Q: What does DFT (PBEsol) give for O diffusing along the (11$\bar{2}$1)[1$\bar{1}$00] STGB of hcp Ti (remark: the same calculation in r2SCAN missed its lab check)?
A: The segregation energy relative to the most stable site in bulk Ti (negative = favourable) is 0.01 eV.